Crystal  Functional  Remark  Forward activation barrier from the adsorbed reactant [eV]
CHCCHC* → CHCCH* + C* on Ir(111)  optB88-vdW//rev-vdW-DF2  the same calculation in rev-vdW-DF2 missed its lab check  1.57